compound  symmetry  method  remark  static dielectric constant
LiAgGa2Te4  #121  r²SCAN  doubtful  10.9